Computed values

HSE06 predicts that CaSn2S5(110) (P-1) (film thickness 7.7 Å) has a surface energy per unit area of 0.2 J/m².
r²SCAN predicts that a neutral N vacancy in TaVN (P3m1) (27-atom cell) has a mean radial shift ⟨Δr⟩ of the defect's first neighbours (negative if inward) of 0.057 Å and a maximum host-atom displacement of 0.127 Å.
WC gives a neutral vacancy on the Pt sublattice (next to 7 Al and 1 Ni) in Pt3NiCuAl7 (Amm2) (simulation box of 24 atoms) a DOS within ~0.4 eV of E_F of 0.409 states/eV per atom.
r²SCAN gives the (11-20) surface of Na2TaVSe4 (P-6m2) (3.5 Å film) a vacuum work function of 4.2 eV.
HSE12 gives a neutral Se vacancy (site 6 of 6) in Cd4SSe3 (Pm) (32-atom cell) a calculated widest gap in the density of states around E_F of 1.989 eV and a calculated HOMO-LUMO energy gap ΔE_HL of 1.989 eV.
WC predicts that CrAuSe4 (P2/m) has a largest single-site spin moment (m_max) of 3.082 μB.
LDA predicts that a sheet of Sb2SeTe2 (P-1) (2 ML) has an IP of 5.2 eV.
GGA-PBEsol gives orthorhombic perovskite samarium scandium oxide(100) (film thickness 8.6 Å) an average distance from each atom to its closest neighbor of 2.083 Å, a slab thickness d between the centres of the outermost atoms of 7.357 Å and a shortest interatomic distance d_min of 1.986 Å.
HSE06 gives Zn substituting for Cd (site 4 of 5) in Cd5HgSe6 (Cm) (1 in 15) a calculated widest gap in the density of states around E_F of 1.229 eV and a calculated HOMO-LUMO energy gap ΔE_HL of 1.229 eV.
r2SCAN+D3(BJ) predicts that S-site N (next to 1 Ca and 5 Sr) in ordered Sr0.75Ca0.25S (Cmmm) (substituted fraction x = 1/16) has a net spin magnetic moment per cell of 1 μB and a largest single-site spin moment (m_max) of 0.869 μB.
r²SCAN predicts that a neutral vacancy on the Pt sublattice (site 3 of 4) in HfPt9Sn2 (P4/mmm) (relative to the pure elements, supercell of 24 atoms) has a defect formation enthalpy ΔH_f of 1.0 eV.
r²SCAN predicts that neutral antisite Ti on the Ag sublattice in Ti2AgAl3 (P3m1) (relative to the pure elements, supercell of 24 atoms) has a defect formation enthalpy ΔH_f of -0.1 eV.
r²SCAN predicts that Bi substituting for Mn in Li2MnSiO4 (Pmn21) (1 in 4) has a lattice parameter a of 6.420 Å, a b of 5.369 Å, a lattice constant c of 5.059 Å, an avg. dopant–NN distance (4 neighbors) of 2.422 Å and a relative variation of the volume per atom of 4.527 %.
BLYP gives ScHf4N4(001) (I4/m) (film thickness 4.5 Å) a vacuum work function of 1.8 eV.
LDA predicts that Y2NiAl8 (P4/mmm) has a DOS within ~0.4 eV of E_F of 0.318 states/eV per atom.
r²SCAN gives WAu(110) (Pm-3m) (film thickness 9.0 Å) a DOS within ~0.2 eV of E_F of 1.106 states/eV per atom.
r²SCAN predicts that a neutral Li interstitial in NiHgF6 (R-3) (simulation box of 32 atoms) has a maximum host-atom displacement of 0.361 Å.
r2SCAN+SOC predicts that a neutral H interstitial in MgCdZnSe3 (P63mc) (relative to the pure elements, supercell of 36 atoms) (remark: doubtful: it includes the strain energy of another functional's geometry) has a defect formation enthalpy ΔH_f of 2.2 eV.
HSE12s gives WTiSi2C4(11-20) (P3m1) (film thickness 7.9 Å) a vacuum work function of 4.1 eV.
GGA-PBEsol gives In-site Sn (site 6 of 7) in In7GaAs6Sb2 (Pm) (substituted fraction x = 1/14) (remark: doubtful) a substitution energy of 0.6 eV.
HSE06 gives a (001) film of BaMg2Au (thickness t ≈ 13 Å (ordered-cell indices)) a calculated band gap E_g of 0.0 eV.
GGA-PBEsol gives Cd2HgSSe2 (Cmc21) a calculated lowest direct bandgap of 0.193 eV.
r²SCAN predicts that Ra2PbTeO6 (Fm-3m) has a lattice parameter a of 8.753 Å.
HSE06 predicts that Bi-site Pb in a sheet of SnBiSbTe4 (substituted fraction x = 1/4) has a calculated widest gap in the density of states around E_F of 0.938 eV and a calculated HOMO-LUMO energy gap ΔE_HL of 0.000 eV.